Simulation summary

r2SCAN predicts that a sheet of CrSiTe3 (space group R-3) (1 layer) has a largest on-site spin moment of 3.002 Bohr magnetons.